Simulation summary

Within vdW-DF2, MgCp2 adsorbed on bare RuAl(110) (not dissociated, surface concentration 1.00E14 cm-2) (remark: partly dissociated, with a bond stretched by over 18%; at best metastable, as a reacted form is lower in r2SCAN+rVV10) is found to have a shortest bond length between an Mg atom of the adsorbate and an Ru atom of the surface of 2.77 angstrom.